Q: What does r2SCAN+rVV10 give for Sn3S4 [C2/m]?
A: The bulk modulus is 40 GPa.